First-principles data

Crystal & Space group & System & observed & Method & Remark & Heat of formation [eV/atom] \\
\hline
AgSe3 & Im-3m & - & - & r2SCAN+D4 & - & 0.04 \\
ScIn6GaO12 & R3 & - & - & MACE-MPA-0 (machine-learned potential) & - & -1.98 \\
tetragonal tin(II) fluoride & - & - & SnF2 (C2/c): formation enthalpy = -648.5 kJ/mol (298.15 K) & SevenNet-l3i5 (machine-learned potential) & - & -2.32 \\
Ga3AsP2 & No. 36 & - & - & DFT (r2SCAN) & doubtful: it includes the strain energy of another functional's geometry & -0.48 \\
BaSrCu4O4 & No. 119 & - & - & WC & doubtful: it includes the strain energy of another functional's geometry & -1.35 \\
Y2TeO6 & No. 148 & - & - & MACE-MPA-0 (machine-learned potential) & - & -2.60 \\
NbSTe & No. 160 & isolated sheet, 1-layer slab & - & MS2 & doubtful: it includes the strain energy of another functional's geometry & -0.79 \\
double perovskite Ba2ScTaO6 & - & - & - & DFT (PBEsol) & - & -3.30 \\
γ-GaSe & R3m & - & GaSe (phase not stated): formation enthalpy = -158.99 kJ/mol (298 K) & PET-OMat-S+D3(BJ) (machine-learned potential) & - & -0.56 \\
CrFe4B2Si & I4/mcm & - & - & DFT (PBEsol) & - & -0.39 \\
GeSiN2O & No. 4 & - & - & PBE+D3(BJ) & doubtful: it includes the strain energy of another functional's geometry & -1.11 \\
Ta2WPtSi4 & Pm & - & - & DFT (r2SCAN) & doubtful: it includes the strain energy of another functional's geometry & -0.18 \\